Computed values

Q: What does r2SCAN+rVV10 give for a short-circuited thin-film capacitor of (001)-oriented P4mm BaTiO3 contacted by the RuO2 planes of two SrRuO3(001) electrodes (9 cation planes thick, ending in BaO, cubic perovskite SrRuO3 strained to fit the film, abrupt single-domain model, polarity named as it started, planes counted from the interface that the polarization points away from) (remark: not checked against measurements; the film lost most of its polarization as it relaxed)?
A: The density of states at the Fermi level in cation plane 1 is 0.024 per eV per cation, the density of states at the Fermi level in cation plane 2 is 0.036 per eV per cation, the density of states at the Fermi level in cation plane 3 is 0.00096 per eV per cation, the density of states at the Fermi level in cation plane 4 is 0.0014 per eV per cation, the density of states at the Fermi level in cation plane 5 is 4.7e-05 per eV per cation and the density of states at the Fermi level in cation plane 6 is 0.0015 per eV per cation.

Task: estimate the rev-vdW-DF2 result for an ordered monolayer of the carboxylic acid C3H6O2 (R-COOH → RCOO* + H*, R = ethyl, H* on a surface anion) on bare monoclinic HfO2(-111) (4.58 molecules per nm², 2 per cell) (remark: this kind of calculation missed its lab check).
Answer: monolayer thickness (from the uncoated surface's top atom to the molecules', not counting H) 3.5 Å

Task: estimate the RPBE-D3//r2SCAN+rVV10 result for O3 adsorbed on α-cristobalite SiO2(101) with 2.4 OSiMe3 and 2.4 OH per nm² (coverage 0.61 per nm², intact) (remark: not checked against measurements; one of several forms of this termination; at best metastable, as a reacted form is lower in r2SCAN+rVV10).
Answer: adsorption energy (negative if bound) -0.23 eV

Task: estimate the PBE0-D3(BJ)/SMD//B3LYP-D4 result for H2PO4⁻-promoted hydrolytic scission of the Si–N bond of the Si3N4 model cluster Si(NH2)3-NHSiH3 in water (plus 3 explicit H2O, etchant conc. 1 M, proceeding associatively) (remark: this method missed its lab check).
Answer: Gibbs energy of the third intermediate relative to the separated reactants (adduct, 25 °C) -20.7 kJ/mol, Gibbs energy of the fourth transition state relative to the separated reactants (Si-N breaks, 25 °C) -6.3 kJ/mol and Gibbs energy of the product complex relative to the separated reactants (25 °C) -29.8 kJ/mol

Q: What does HSE06 give for the O_{N} defect in β-trisilicon tetranitride (charge -2, spin 1/2, on the N site with 3 Si at a mean 1.74 Å, about C1 symmetry, nucleus: N with 3 Si at 1.73 to 1.78 Å, 1.78 Å from the atom with the most spin) (remark: this charge is never the stable one)?
A: The principal ¹⁴N hyperfine value (smallest in size) is 40.0 MHz, the principal ¹⁴N hyperfine value (middle in size) is 40.4 MHz, the principal ¹⁴N hyperfine value (largest in size) is 46.3 MHz and the core-polarization part of the isotropic ¹⁴N hyperfine coupling is -1.05 MHz.

Q: What does r2SCAN+rVV10 give for Hf(NMe2)4 on the clean Al(111) surface (non-dissociative adsorption, θ = 0.91 nm⁻²) (remark: some Bader basins are ill defined)?
A: The net Bader charge on the adsorbate is -0.59 e.

Task: estimate the PW6B95-D3(BJ)//ωB97X-D3(BJ) result for the formation of RhH(CH3)Cl(CO)2 from RhCl(CO)2 and CH4 by gas-phase oxidative addition (remark: the same calculation in ωB97M-V missed its lab check on activation energies).
Answer: activation enthalpy at 298 K (from separated reactants, singlet path) 72.4 kJ/mol

Task: estimate the r2SCAN+rVV10//rev-vdW-DF2 result for the CH3NH2* fragmentation step giving CH3* + NH2* on a CoSi(100) slab with an Co/Si mixed termination (remark: not checked against measurements; the energy of spin polarization is rev-vdW-DF2's; the slab's lower magnetic state isn't used).
Answer: reaction energy (each species adsorbed separately) -0.52 eV

Task: estimate the PBE0-D3(BJ)//ωB97X-D3(BJ) result for the gas-phase dissociation c-C5H10 → C5H9 (SMILES [CH]1CCCC1) + H (parent molecule: cyclopentane) (remark: not checked against measurements).
Answer: bond dissociation energy at 0 K 3.89 eV

Task: estimate the r2SCAN with HSE06 band edges result for the P_{i} defect in c-boron nitride (under the most favourable growth conditions for the dopant, Δμ_P = 0 eV relative to the elemental phase) (remark: a lower state may be missing; the guest may have taken a host atom's site; not checked against measurements).
Answer: formation energy with Fermi level at valence band top (charge +1) 11.85 eV and formation energy with Fermi level in mid gap 14.74 eV

Q: What does RPBE on r2SCAN geometries give for ruthenium hopping between interstitial positions in tetragonal moly disilicide (MoSi2) (I4/mmm) (remark: not checked against measurements)?
A: The migration barrier (within the (001) plane) is 2.14 eV and the migration barrier (in all three dimensions) is 2.61 eV.

Task: estimate the r2SCAN result for a random bcc W0.75Ta0.25 alloy.
Answer: lattice constant a 3.197 Å, mean Ta-Ta bond length 2.804 Å, mean Ta-W bond length 2.779 Å and mean W-W bond length 2.758 Å